{"formula": "Pd₂Si", "sg": "P6̄2m", "case": "0.2 at% Si above stoichiometry", "xc": "RPBE + transition-state theory with r²SCAN vibrations", "remark": "the same calculation in r2SCAN missed its lab check on diffusion in compounds; the vibrations may not be converged with the k-points; the crystal distorts easily, so it may depend on the cell; may be far off, as the crystal is nearly unstable; a lower path may exist", "log10 of the net-transport (not tracer) diffusivity of Si in cm²/s at 100 °C (along c)": -5.6, "log10 of the net-transport (not tracer) diffusivity of Si in cm²/s at 300 °C (along c)": -5.6, "log10 of the net-transport (not tracer) diffusivity of Si in cm²/s at 400 °C (along c)": -5.6}